Calculated properties

formula & symmetry & case & method & remark & result & lab value \\
\hline
AgHF2 & R-3m & (11-20) surface, 9.3 Å film & r2SCAN meta-GGA & - & ionization potential (IP) 5.94 eV & - \\
InGa₂AlO₆ & No. 8 & - & r²SCAN+D4 & doubtful: the cell and its end members may not have kept one structure & Ga₃AlO₆–In₃AlO₆ mixing energy (Cm endmembers as reference) -9.452 meV atom⁻¹ & - \\
MnP-type nickel monosilicide(100) surface & - & 5.2 Å slab & DFT (PBE) & - & surface formation energy 2.07 J m⁻² & - \\
TiTaSi₂ & No. 187 & - & DFT (PBEsol) & - & unit-cell parameter a 2.910 angstrom; c-axis length 8.272 angstrom; mass per unit volume 7.802 g/cm3; average nearest-neighbor distance 2.651 angstrom; closest atom–atom distance 2.637 angstrom & - \\
ordered Zr₀.₅Ti₀.₅N & No. 166 & - & DFT (PBE) & - & unit-cell parameter a 3.137 angstrom; c-axis length 15.30 angstrom; mass per unit volume 6.380 g/cm3; average nearest-neighbor distance 2.192 angstrom; closest atom–atom distance 2.168 angstrom & - \\
germanium nitride & No. 220 & point defect C(N), 1/16 substitution & DFT (PBEsol) & - & unit-cell parameter a 6.837 angstrom; average bond length at the dopant site (3 nearest neighbors) 1.902 angstrom; relative change in volume per atom 1.044 % & - \\
InGaAl₂O₆ & No. 146 & point defect V(Al)× (site 1 of 2), 40-atom simulation cell & DFT (PBEsol) & - & M_tot per cell 3 μ_B; highest spin magnetic moment among all atomic sites 0.344 μ_B & - \\
W₃MoTe₄Se₄ & No. 6 & - & DFT (PBE) & doubtful: it includes the strain energy of another functional's geometry & W₃MoTe₈–W₃MoSe₈ mixing energy (Pm endmembers as reference) -6.078 meV atom⁻¹ & - \\
FeTaSe₄ & No. 8 & - & optB88-vdW & doubtful: it includes the strain energy of another functional's geometry & heat of formation -0.48 eV per atom & - \\
Pb₂HfSnO₆ & No. 38 & - & WC & doubtful: it includes the strain energy of another functional's geometry & heat of formation -2.00 eV per atom & - \\
C40 NbSi2 & P6222 & (0001) surface, 10.9 Å film & DFT (PBE) & - & workfunction 4.20 eV & NbSi2 (P6222): work function = 4.34 eV \\
In4PSb3 & Pmm2 & neutral Sb vacancy (site 2 of 2), 32-atom cell & DFT (PBEsol) & doubtful & M_tot per cell 0.222 μ_B; highest spin magnetic moment among all atomic sites 0.021 μ_B & - \\
disilicon dinitride oxide & No. 36 & point defect Cl(O), 1/6 substitution & PBE+D3(BJ) & doubtful: it includes the strain energy of another functional's geometry & substitution energy E_sub 6.07 eV & - \\
delta-molybdenum mononitride & No. 186 & point defect Nᵢ×, 32-atom simulation cell & DFT (PBEsol) & - & largest host-atom relaxation distance 0.335 angstrom & - \\
ordered W₀.₅Mo₀.₅Al₅ & No. 149 & point defect W(Al)× (site 2 of 5), 36-atom simulation cell & DFT (PBE) & - & avg. 1NN radial relaxation around the defect (+ outward, − inward) 0.004 angstrom; largest host-atom relaxation distance 0.047 angstrom & - \\
WNbS₂Te₂ & No. 156 & - & rVV10 & - & unit-cell parameter a 3.478 angstrom; c-axis length 13.33 angstrom; mass per unit volume 7.084 g/cm3; average nearest-neighbor distance 2.587 angstrom; average distance between S and its 3 nearest neighbours 2.480 angstrom & - \\